Computed values

DFT (r2SCAN) run on orthorhombic ScSn₂Ge (space group No. 63) (remark: doubtful: the cell and its end members may not have kept one structure) finished: energy of mixing ΔE_mix (reference states: ScGe₃ and ScSn₃, both in space group P63/mmc) = -52.98 meV per atom